crystal & symmetry & case & method & remark & result \\
\hline
cubic La2O3 & Ia-3 & B on O's site, in the growth that favours it most, with chemical potentials relative to the elements of -0.77 eV for B and -6.12 eV for O & r2SCAN with HSE06 band edges & an unsure finite-size correction; not checked against measurements & formation energy (charge +5, Fermi level at VBM) -13.95 eV \\
reaction Al(CH3CH(CH2)CH3)3I* + Cu* → Al(CH3CH(CH2)CH3)2I* + Cu(CH3CH(CH2)CH3)* on Al/Cu-terminated θ-CuAl2(101) & - & - & harmonic transition-state theory on optB88-vdW//rev-vdW-DF2 & the same calculation in rev-vdW-DF2 missed its lab check on barriers; a bond is so stretched that an adsorbate may be little more than its pieces & log10 of the reverse rate constant in s⁻¹ at 300 °C, per site at unit coverages 3.3 \\